{"compound": "Ce3HfO8", "space_group": "P4/mmm", "method": "PBE+U+D3(BJ)-ATM", "atomic volume [Å3/atom]": 12.8}
{"compound": "SrFeCO2", "space_group": "P4/mmm", "system": "+0.75% uniaxial strain along [001]", "method": "RPBE", "average DOS within approximately ±0.2 eV of the Fermi level [states/eV per atom]": 0.350, "near-E_F spin polarization [%]": -2.47, "highest spin moment of any atom [μB]": 2.313, "E_strain [meV atom⁻¹]": 0.552, "longitudinal stress in uniaxial tension (+) or compression (−) [GPa]": 2.118}
{"compound": "high-temperature clinoenstatite (MgSiO3)", "system": "+0.75% biaxial strain in the (001) plane", "method": "PET-OMat-S (machine-learned potential)", "E_strain [meV atom⁻¹]": 0.696, "half-trace of the in-plane stress tensor (compression negative) [GPa]": 1.317}
{"compound": "La3Ti2AlO9", "space_group": "P4/mmm", "system": "at 16 GPa", "method": "PET-OMat-S (machine-learned potential)", "atomic volume [Å3/atom]": 11.1}
{"compound": "SnGeSiO6", "space_group": "P2", "method": "r2SCAN", "remark": "doubtful", "hole effective mass (harmonic mean over directions) [m0]": 2.751}
{"compound": "TaMoRu3Co3", "space_group": "P4mm", "method": "MACE-MPA-0 (machine-learned potential)", "bulk modulus B [GPa]": 250}
{"compound": "InGa2P3", "space_group": "P63mc", "method": "r2SCAN+D3(BJ)-ATM", "atomic volume [Å3/atom]": 21.8}
{"compound": "RhCo3Pt", "space_group": "R3m", "method": "LDA", "average DOS within approximately ±0.2 eV of the Fermi level [states/eV per atom]": 1.355, "near-E_F spin polarization [%]": -26.31, "highest spin moment of any atom [μB]": 1.676}